BaScAuTe3 (space group Cmcm), Se substituting for Te (3-fold site), 1 in 18 | r²SCAN+SOC (remark: doubtful: it includes the strain energy of another functional's geometry) | ΔE_sub -0.48 eV